Computed values

marcasite-type CuSe2; optB88-vdW; density of states within about 0.2 eV of the Fermi level 0.489 states/eV per atom
HfWTe8 in P422, (100) surface, 6.5 Å film; DFT-PBEsol; mean distance to the nearest neighbour 2.817 Å; distance between the film's outermost nuclei 4.317 Å; shortest distance between two atoms 2.789 Å
monoclinic In2 Sn1 in C2/m; PET-MAD-S 1.6 (machine-learned potential); volume 26.4 Å³/atom
Zn4SSe2Te in P3m1; MACE-MPA-0 (machine-learned potential); volume 24.3 Å³/atom
Ba2SrTi3O9 in P-3m1; DFT-r2SCAN; formation energy -3.42 eV/atom
GeSi5N8 in I-4, B substituting for Si (site 2 of 2), 1 in 10; RPBE; calculated widest gap near the Fermi level 3.639 eV; calculated gap between filled and empty levels 0.000 eV
tetragonal Hf1 Zn1 Zr1 (110) in I4mm, film 6.8 angstroms in thickness; MACE-MPA-0 (machine-learned potential); surface energy 1.63 J/m2
rhombohedral Cd1 Mg2 O3 in R3; mBJ (remark: doubtful); hole mass (harmonic mean over directions) 1.496 m_e
cubic Fe (001) in Fm-3m, film 13.6 angstroms in thickness; EAM (force field); surface energy 1.57 J/m2 [measured: Fe (phase not stated): mean surface energy = 2 J/m² (solid, at elevated temperature)]
zinc blende SiGe (110), slab thickness 13.9 Å, H-passivated; DFT (LDA); electron affinity 3.74 eV
1T-PtSe2; DFT-PBE (remark: doubtful: it includes the strain energy of another functional's geometry); formation energy -0.35 eV/atom
rhombohedral Cr2 O3 in R-3c, neutral oxygen interstitial, 40 atoms per supercell; rSCAN; calculated widest gap near the Fermi level 2.289 eV; calculated gap between filled and empty levels 2.289 eV [measured: undoped Cr2 O3 (eskolaite, R-3c): band gap = 3.5 eV]
trigonal Mo1 N2 V1 in P-3m1, neutral molybdenum antisite on the vanadium site, 36 atoms per supercell; DFT-PBEsol; density of states within about 0.4 eV of the Fermi level 0.451 states/eV per atom
In2GaAlAs4 in Cm; DFT-PBE; volume 26.4 Å³/atom
rhombohedral Al1 Ga1 Sb2 (11-20) in R3m, film 10.9 angstroms in thickness; DFT-PBE (remark: doubtful: it includes the strain energy of another functional's geometry); surface energy 0.54 J/m2
monoclinic Al1 N6 Sc2 Y3 in P2/m, neutral vacancy on the yttrium sublattice (site 1 of 2), 24-atom host supercell, chemical potentials taken from the elemental phases; revTPSS (remark: doubtful: it includes the strain energy of another functional's geometry); formation energy 8.79 eV
tetragonal Ag2 Al1 In1 Se4 in I-4, gallium incorporated on the aluminum sublattice, substituted fraction x = 1/4; HSE06@PBE; calculated widest gap near the Fermi level 1.341 eV; calculated gap between filled and empty levels 1.341 eV
cubic PtBi2; DFT-PBE; density of states within about 0.4 eV of the Fermi level 0.408 states/eV per atom
trigonal C2 Si1 Ti1 in P3m1, bismuth incorporated on the silicon sublattice (site 4 of 4), substituted fraction x = 1/12; PET-OMat-S (machine-learned potential); substitution energy 3.06 eV
monoclinic Al1 Bi2 Ga3 P1 Sb1 in Cm; PET-MAD-S 1.6 (machine-learned potential); bulk modulus 50 GPa
Ga3Al5P8 in P3m1, Si substituting for P (next to 2 Al and 2 Ga), 1 in 16; MACE-MPA-0 (machine-learned potential); substitution energy 1.69 eV
monoclinic Ge2 Sc2 Se1 Te4 (010) in Cm, film 5.8 angstroms in thickness; DFT-HSE06; calculated band gap 2.11 eV
SnSiO4 in P-421m, (100) surface, 4.5 Å film; PBEsol+D3(BJ) (remark: doubtful: it includes the strain energy of another functional's geometry); surface energy 0.96 J/m2
orthorhombic Ba1 S6 Sr3 in Imm2; DFT-PBEsol; formation energy -1.66 eV/atom
Mo2 Te6 W1, ultrathin sheet; DFT (LDA) (remark: doubtful: the cell and its end members may not have kept one structure); energy of mixing from MoTe2 and WTe2 as such sheets -0.944 meV/atom
InGa2AsSb2 in P3m1, neutral Sb interstitial, 24-atom cell; DFT (LDA); calculated gap between filled and empty levels 0.000 eV
monoclinic Al1 As2 In2 P1 in Cm, neutral vacancy on the indium sublattice, 30 atoms per supercell; DFT-r2SCAN (remark: doubtful: the moment doesn't fit the electron count, so bands are partly filled on this k-mesh); calculated widest gap near the Fermi level 0.670 eV; calculated gap between filled and empty levels 0.000 eV
tetragonal As2 Ba1 O1 Ti2 in P4/mmm, chlorine incorporated on the oxygen sublattice, substituted fraction x = 1/4; DFT-PBE; density of states within about 0.4 eV of the Fermi level 0.644 states/eV per atom
V3CN2 in P-3m1, (10-10) surface, 5.1 Å film; PET-OMat-S (machine-learned potential); surface energy 2.08 J/m2
phenacite-type Ge3N4; DFT (LDA); calculated widest gap near the Fermi level 2.182 eV; calculated gap between filled and empty levels 2.182 eV
monoclinic Mo1 S2 Te2 W1 in Cm; PBE+D3(BJ); formation energy -0.54 eV/atom
Si3GeO8 in P1, neutral Ge-on-Si antisite (site 2 of 3), 24-atom cell; DFT-PBEsol; calculated widest gap near the Fermi level 4.578 eV; calculated gap between filled and empty levels 4.578 eV